Within rev-vdW-DF2, CNCO on Ru(101̄5) is found to have a sum of net atomic Bader charges over the adsorbate of -0.99 e, a ΔΦ (after minus before adsorption) at one adsorbate per 1.35 nm² of 0.44 eV and a harmonic ν_max of the adsorbate of 1761 cm-1.
Within DFT-LDA, calcium-doped ZnO, rocksalt phase, doping level 33.3% of cation sites (stress-free, one quasi-random Zn32Ca16O48 cell) (remark: the same calculation in r2SCAN+rVV10 missed its lab check) is found to have a total energy difference with respect to the wurtzite phase of 38.5 meV per formula unit.
Within scalar-relativistic CCSD(T), the carbon–tantalum neutral-atom pair in isolation (lowest electronic state found, spin-unrestricted) (remark: unlike r2SCAN's) is found to have a net number of unpaired spins at a separation of 1 Å of 1.
Within ωB97X-D3(BJ), the transition state for the gas-phase ligand-exchange reaction TiI₄ + TiCl₄ → TiClI₃ + TiCl₃I (singlet path, step 2 of 2) is found to have an abs(ν_imag) of 48 cm-1 and a Hirshfeld group charge Q of the atoms originating from the first reactant of 0.06 e.
Within HISS, interstitial H in amorphous InGaZnO₄ (cooling rate of 270 × 10¹² K/s) (remark: a learned potential made the glass; not checked against measurements; in r2SCAN it would probably ionise first at some sites) is found to have a σ(Ea,min) over sites for a single metal-to-metal H hop, q = -1 of 0.37 eV.
the Ru(0001)/PdSi(010) junction between hcp Ru and MnP-type PdSi (listed from the bottom up, matched at 16:3 surface cells, strained by up to 1.6%, each crystal's close-packed rows turned from the last one's by 9°) was studied in r²SCAN (remark: an idealized interface; a lower structure may exist), where its interface plane spacing, Ru (lower) / PdSi (upper) equals 2.19 Å, its shortest interfacial Ru–Si bond length, lower Ru to upper PdSi equals 2.35 Å and its shortest interfacial Ru–Pd bond length, lower Ru to upper PdSi equals 2.70 Å.
The band of the Si-Si stretch of SiH2 bonded to two Si (mixed with the motion of the slab's own bonds; the lower in wavenumber of 2 such; one mode per cell) at the reacting site before the step SiH2* → Si* + H2(g) (bridging the two atoms of one dimer (Si and Si)) on otherwise adsorbate-free Si(001)(2×1) (2.4 nm² cell) was studied in r²SCAN+rVV10 (remark: not checked against measurements; this method's intensities are noisy on Si and Ge, and weak ones by twofold or more; less sure, as it couples to atoms that were held), where its absolute IR intensity A per cell (E-field perpendicular to the surface) equals 0.0 km/mol.
a free-standing (100) film of 6 cation layers cut from rutile (P42/mnm) SnO2 (2×1 cell, with 2 HF taken up on each face per 30 Å² cell) was studied in r²SCAN+rVV10 (remark: not checked against measurements), where its ECoN in cation layer 1 from the surface (mean of both sides) equals 5.9, its ECoN in cation layer 2 from the surface (mean of both sides) equals 6.0 and its ECoN in cation layer 3 from the surface (mean of both sides) equals 6.0.
Within B2GP-PLYP-D3(BJ)//ωB97X-D3(BJ), the gas-phase ion-pair process e⁻ + In(SiH₃)₃ → In(SiH₃)₂⁺ + SiH₃⁻ + e⁻ (remark: not checked against measurements) is found to have a 0 K thermochemical limit for the reaction of 7.29 eV.
P21/c ZrO₂ with 12.5% of the cations replaced by Yb, charge-balanced by O vacancies at 3.12% site concentration (stress-free, one quasi-random Zr28Yb4O62 cell) was studied in GGA-PBEsol (remark: not checked against measurements), where its tr(ε∞)/3 equals 5.11.
The reaction Si-H + CH3OH → Si-OCH3 + H2 of one molecule with one Si-H bond in amorphous SiN:H containing 20 at.% hydrogen (modeled as Si₄₄N₆₂H₂₆) (lowest found in a search over such bonds) was studied in rev-vdW-DF2 on r²SCAN+rVV10 geometries (remark: the same calculation in r2SCAN+rVV10 missed its lab check on reaction energies; the glass is a bond-switching model), where its energy of reaction (referenced to the free gas and pristine glass, with the byproduct desorbed to the gas phase, negative when favorable) equals -1.49 eV.
Within GGA-PBEsol, the band of the bend of NH bonded to two Si (one mode per cell) at the reacting site before the step N-H* + SiH3(NiPr2) → N-SiH3* + HNiPr2 on β-Si₃N₄(0001) (NH₂: 6.0 nm⁻², NH: 6.0 nm⁻²) (1.5 nm² cell) (remark: such values missed their lab check in r2SCAN+rVV10) is found to have a harmonic vibrational wavenumber ν̃ of 1187 cm-1.
a vacancy on an inner site of N in free-standing monolayer WSi2N4 was studied in rev-vdW-DF2 (remark: such values missed their lab check), where its (+1/0) charge transition level above the VBM equals 0.64 eV, its (+1/0) charge transition level below the CBM equals 1.44 eV, its ε(+1/0) − E_vac equals -4.70 eV, its (0/-1) charge transition level above the VBM equals 1.40 eV, its (0/-1) charge transition level below the CBM equals 0.68 eV and its ε(0/-1) − E_vac equals -3.94 eV.
Within PBEsol + Boltzmann transport with a constant relaxation time, HfOs₂ (P6₃/mmc, no. 194) (r2SCAN structure) (remark: the same calculation in r2SCAN missed its lab check on Hall coefficients for a constant mean free path) is found to have an initial slope dρ_H/dB of the ordinary Hall resistivity for B ∥ a at 295 K (negative if electron-like) of 2.25 ×10⁻¹⁰ m³/C, a low-field ordinary Hall coefficient RH at 295 K for B ∥ c of -8.35 ×10⁻¹⁰ m³/C and a directionally averaged low-field Hall coefficient R0 at T = 295 K of -1.28 ×10⁻¹⁰ m³/C.
Within HSE06 on r²SCAN geometries, an O atom (bonded to 2 In and 1 Ga; 4.00 Å from the defect) at interstitial H (charge -1; as H on metal; nearest metals Zn at 1.8 Å, In at 1.9 Å, Zn at 3.0 Å, Zn at 3.1 Å and In at 3.2 Å) in amorphous indium gallium zinc oxide with an atomic ratio of In:Ga:Zn = 4:2:3 (remark: such values missed their lab check; a learned potential made the glass; usually not the lowest form at this charge) is found to have a C_Q(¹⁷O) of 3.84 MHz.
In2O3 (Ia-3) with W on 6.25% of the In sites (1.9×10²¹ cm⁻³) (periodic array of neutral dopants, site beside 6 O, at the undoped r2SCAN lattice, site symmetry 2, no spin-orbit coupling) was studied in LAK on r²SCAN geometries (remark: not checked against measurements; another form is close in energy, and other methods may prefer it), where its EF − E_CBM of the pure host at equal electron concentration with a homogeneous compensating background charge equals 1.660 eV.
Within harmonic transition-state theory on r²SCAN+rVV10//rev-vdW-DF2, the reaction CH3* → CH2* + H* on Al-terminated RuAl(100) precovered with 5.6 CH3 per nm² (1.07 nm² cell) (remark: the same calculation in rev-vdW-DF2 missed its lab check on clean surfaces' barriers; the layer rearranges into a higher form than its reference, and a lower one may exist) is found to have a lg(k_fwd/s⁻¹) at 200 °C of -4.0, a lg(k_fwd/s⁻¹) at 300 °C of -1.1 and a lg(k_fwd/s⁻¹) at 400 °C of 0.9.
Within r²SCAN, a Ga atom (with a share of the trapped electrons; neighbours O at 1.88, 1.97 and 2.02 Å; H at 1.71 Å; nearest metal In at 2.59 Å; 1.71 Å from the defect) at an O vacancy holding one H (charge -1; as H on metal; the missing O was bonded to 3 Ga; nearest metals Ga at 1.8 Å, Ga at 1.9 Å, Ga at 2.2 Å, Ga at 3.3 Å and Ga at 3.9 Å) in indium gallium oxide (amorphous, 1 In per 5 Ga) (remark: a learned potential made the glass; metals trap two of the electrons, and in HSE06 such forms are almost never as stable as charge +1) is found to have a Δns in the atomic sphere relative to the same atom without the defect of 0.05.
Within ωB97M-V/SMD//B3LYP-D4, the second transition state in the aqueous cleavage of the Ge-N bond of Ge(OH)3-NH2 (a cluster model of the oxidised surface of a nitride of Ge) by acid hydrolysis with H3O⁺ (3 further explicit waters, etchant at 1 mol/L, associative path; at this point: H transfer) is found to have a Wiberg bond index of the Ge–N bond to the leaving group of 0.46, a charge of the central Ge in Knizia's intrinsic atomic orbital scheme of 1.72 e and a leaving N atom charge (IAO) of -0.75 e.
an AbA-BcB-CaC-stacked MoSe₂/WSe₂/MoSe₂ heterotrilayer (bottom layer first) (sites lettered from the bottom, anions in capitals, strained to a common lattice) was studied in optB86b-vdW (remark: not checked against measurements), where its Δz between the facing atomic planes of layers 1 and 2 (bottom layer = 1) equals 3.185 Å and its Δz between the facing atomic planes of layers 2 and 3 (bottom layer = 1) equals 3.179 Å.
the reaction Rh(Me-amd)* → Rh(CH3NC(CH3)NCH2)* + H* on Rh(111) (Me-amd: N,N'-dimethylacetamidinate) was studied in r²SCAN+rVV10//rev-vdW-DF2 (remark: this method puts whole depositions too far uphill; the slab's lower magnetic state isn't used), where its surface reaction energy ΔE, each adsorbate in its own cell equals -0.45 eV.
Within r²SCAN, an O atom (bonded to 2 In and 2 Zn at 2.00 to 2.34 Å) in indium zinc oxide (amorphous, 1 In per 3 Zn) (defect-free, quenched sample 4) (remark: such values missed their lab check; a learned potential made the glass) is found to have a C_Q(¹⁷O) of -1.56 MHz and an electric-field-gradient (EFG) asymmetry η of 0.57.
AlH₂Cl on W(110) was studied in detailed balance with unit sticking on optB88-vdW//rev-vdW-DF2 (remark: the same calculation in rev-vdW-DF2 missed its lab check on binding energies; some starts fell apart, so it may be short-lived), where its log10 of the thermal desorption rate constant k_des in s⁻¹ at 200 °C equals -17.3, its log10 of the thermal desorption rate constant k_des in s⁻¹ at 300 °C equals -11.4 and its log10 of the thermal desorption rate constant k_des in s⁻¹ at 400 °C equals -7.3.
HCOO adsorbed on the Mo(110) surface with 2.3 preadsorbed Cp ligands per nm² (1.75 nm² cell) was studied in rev-vdW-DF2 (remark: this method missed its lab check on clean surfaces), where its E_f [H₂O(g)/CH₄(g)/H₂(g) reference] equals -0.26 eV.